DFT results

orthorhombic HfZnBa2Se5 in Cmc2_1 by r²SCAN+rVV10 => E_above_hull 29 meV/atom, atomisation energy per atom 4.70 eV/atom, crystal density 6.10 g/cm^3, formation energy E_f calculated with spin–orbit coupling (SOC) -1.772 eV/atom